An O atom (bonded to 2 In and 2 Ga; 2.50 Å from the defect) at an O vacancy with one H 2.8 Å away (charge -1; as H on metal; the missing O was bonded to 3 In and 1 Ga; the metals nearest to the vacant site are Ga at 1.4 Å, In at 2.0 Å, In at 2.5 Å, In at 3.6 Å and Ga at 3.9 Å) in amorphous In-Ga-Zn-O (In:Ga:Zn = 3:1:1) was studied in DFT (r2SCAN) (remark: not checked against measurements; a learned potential made the glass; metals trap two of the electrons, and in HSE06 such forms are almost never as stable as charge +1; without the cell's charged background, about 0.2 eV higher per unit of positive charge; with the core hole its sign may differ), where its initial-state O 1s binding-energy shift (relative to its element's mean in the defect-free film) equals -0.13 eV and its initial-state O 1s binding-energy shift (relative to the same atom without the defect) equals -0.24 eV.
The reaction O-H* + Ti(NMe2)4 → O-Ti(NMe2)3* + HNMe2 (first ligand exchange) on AlN(10-10), with one OH on each top Al and one H on each top N (0.93 nm² cell) was studied in transition-state theory on r²SCAN+rVV10 (remark: this method missed its lab check on barriers; a lower path may exist), where its log10 of the rate constant of crossing the barrier in s⁻¹ (from the adsorbed state, 100 °C) equals 11.5, its log10 of the rate constant of crossing the barrier in s⁻¹ (from the adsorbed state, 200 °C) equals 11.6, its log10 of the rate constant of crossing the barrier in s⁻¹ (from the adsorbed state, 300 °C) equals 11.7 and its log10 of the rate constant of crossing the barrier in s⁻¹ (from the adsorbed state, 400 °C) equals 11.7.
gaseous GaMe2(PH3) (name: dimethyl(phosphine)gallium) was studied in r²SCAN-D4//ωB97X-D3(BJ) (remark: not checked against measurements), where its adiabatic electron affinity (the anion is in loosely held pieces) equals 0.65 eV and its anion vertical detachment energy (the anion is in loosely held pieces) equals 1.31 eV.
The band of the antisymmetric deformation of CH3 bonded to Ir (mixed with the antisymmetric deformation of CH3 bonded to Pt; 2 modes per cell) at the reacting site after the step Pt(MeCp)Me3 → Pt(MeCp)Me2* + Me* on clean Ir(111) surface (slab model with a cell area of 1.0 nm²) was studied in r²SCAN+rVV10 (remark: such values missed their lab check in r2SCAN+rVV10; other bonds also changed, which the equation doesn't show; the product may have lower forms), where its harmonic wavenumber of the band's lowest mode equals 1416 cm-1 and its harmonic wavenumber of the band's highest mode equals 1426 cm-1.
The F_{O}–Zr_{Al} complex in α-alumina (space group No. 167) (minimum-energy configuration at every charge state) was studied in DFT (r2SCAN) (remark: not checked against measurements), where its relaxation volume (charge +1, Fermi level at the valence band top) equals 13.7 Å³ and its relaxation volume (charge +1, Fermi level at the conduction band bottom) equals 21.6 Å³.
Si–Ge bond cleavage in Si(OH)3-Ge(SiH3)3 (a cluster model of SiGe) by HF2⁻ in aqueous solution (3 extra explicit H2O, [etchant] = 1 M, associative pathway) was studied in ωB97M-V/SMD//B3LYP-D4 (remark: this method missed its lab check; the change with temperature is unreliable; ωB97M-V's barriers for Ge and SiGe are far above those from measured etch rates), where its Gibbs energy barrier at 80 °C (largest rise from the reactants or any minimum reached first) equals 59.2 kJ/mol and its log10 of the Eyring rate per bond in s⁻¹ (80 °C, 1 mol/L of etchant) equals 4.1.
Within r²SCAN+rVV10, the reaction Zr(CF3COO)2* + 2 F* → Zr vacancy + ZrF2(CF3COO)2(g) at a top Zr atom (originally bonded to 6 F) on (100) crystal plane of beta-phase ZrF4, as a surface (in-plane supercell area: 1.54 nm2) (remark: not checked against measurements) is found to have a desorption energy of the etch product of 4.32 eV.
A Ga atom (bonded to 4 O; 3.72 Å from the defect) at an O vacancy holding one H (charge -1; as H on metal; the missing O was bonded to 1 In and 2 Ga; nearest metals In at 1.8 Å, Ga at 1.8 Å, Ga at 2.4 Å, Ga at 3.2 Å and Ga at 3.3 Å) in amorphous In-Ga-Zn-O (In:Ga:Zn = 1:4:1) was studied in DFT (r2SCAN) (remark: not checked against measurements; a learned potential made the glass; metals trap two of the electrons, and in HSE06 such forms are almost never as stable as charge +1; without the cell's charged background, about 0.2 eV higher per unit of positive charge; with the core hole its sign may differ), where its initial-state Ga 1s binding-energy shift (relative to its element's mean in the defect-free film) equals -0.06 eV and its initial-state Ga 1s binding-energy shift (relative to the same atom without the defect) equals -0.01 eV.
The band of the C-H stretch of CH bonded to two C and Ru (8 modes per cell) at the reacting site after the step RuCp2 → C10H9Ru* + H* (RuCp2 dissociates at a C-H bond of a ring) on Ru(0001), with a quarter layer of O in hcp hollows (2×2) (1.0 nm² cell) was studied in DFT (PBEsol) (remark: the product may have lower forms), where its mean length of the stretching bonds equals 1.091 Å.
Pt at the coincidence interface of Cu(111) with two sheets of graphene (substituting on the most open Cu site, one solute atom per 0.66 nm², matched at 12:13 surface cells, rotated by 16.1°, graphene strained by -1.5% and -1.5%) was studied in r²SCAN+rVV10 (remark: not checked against measurements; an idealized interface, with no sites tried inside the graphene), where its segregation energy from a substitutional site in bulk Cu (negative if bound) equals -0.18 eV.
An In atom (bonded to 5 O; 3.91 Å from the defect) at interstitial H (charge +1; as a hydroxyl; nearest metals In at 2.6 Å, In at 2.8 Å, In at 2.9 Å, In at 2.9 Å and In at 3.1 Å) in amorphous indium-zinc oxide (5:1 In:Zn) was studied in DFT (r2SCAN) (remark: not checked against measurements; a learned potential made the glass; without the cell's charged background, about 0.2 eV higher per unit of positive charge; with the core hole its sign may differ), where its initial-state In 1s binding-energy shift (relative to its element's mean in the defect-free film) equals -0.10 eV and its initial-state In 1s binding-energy shift (relative to the same atom without the defect) equals -0.12 eV.
Within r²SCAN+rVV10, a surface O atom (bonded to Si, and to Si of the adsorbate; 0.3 Å below the adsorbate-free surface's top heavy atom; one of 2 alike) beside the adsorbed product of the step O-H* + O-SiI3* → (O)2SiI2* + HI (earlier: SiI4 binds at O-H and loses I as HI) on amorphous SiO2 with 4.1 OH per nm² (coverage 0.69 per nm²) (remark: one small patch, and a learned potential made the glass; the surface is metastable, as it has a lower form; the product may have lower forms) is found to have a bond length O-Si of 1.63 Å and a bond length O-Si (to the adsorbate) of 1.63 Å.
The band of the Hf-Cl stretch of Cl bonded to Hf (one mode per cell) at the reacting site before the step HfCl3* → HfCl2* + Cl* (earlier: HfCl4 dissociates at its bond to Cl) on ZrO2(-111) (monoclinic, clean surface) (slab model with a cell area of 1.3 nm²) was studied in r²SCAN+rVV10, where its mean length of the stretching bonds equals 2.319 Å and its Cartesian force constant between the bond's two atoms (along the bond) equals 15.6 eV/Å².
Within r²SCAN ΔSCF, the Sc_{Hf}–Sc_{Hf} complex in ordered Hf0.5Zr0.5O2 (space group No. 7) (polar orthorhombic phase, Hf and Zr in alternate (001) planes, charge 0, atom: Sc with 7 O at 2.02 to 2.26 Å, part of the defect) (remark: such values missed their lab check, which had only other elements) is found to have a core-level Sc 2p binding-energy shift (relative to Sc on Hf's site at charge -1) of -0.03 eV, an initial-state part of the Sc 2p shift (relative to Sc on Hf's site at charge -1) of -0.07 eV and a final-state (screening) part of the Sc 2p shift (relative to Sc on Hf's site at charge -1) of 0.04 eV.
Within DFT (r2SCAN), Mo3Al (space group No. 223) (Cr3Si-type, (001)[010] shear, other stress components relaxed) is found to have a strain normal to the plane (at 21% shear strain) of 1.4 %, a strain normal to the plane (at 24.5% shear strain) of 1.9 %, a strain normal to the plane (at 28% shear strain) of 2.5 %, a strain normal to the plane (at 31.5% shear strain) of 3.2 %, a strain normal to the plane (at 35% shear strain) of 4.0 % and a strain normal to the plane (at 38.5% shear strain) of 4.8 %.
The reaction La-O + HF → La-F + H-O of one molecule with one La-O bond in amorphous La2Hf2O7 (at one 2.43 Å bond picked for a low transition state, with the attacked La bonded to 5 O, and the leaving O to 1 Hf and 2 La at angles of 118° and 129° to the bond) was studied in r²SCAN+rVV10 (remark: a learned potential made the glass; other bonds change too; the molecule falls apart with no barrier; the attacked bond doesn't fully break), where its zero-point correction to the reaction energy (from the free gas and the empty glass) equals 0.07 eV.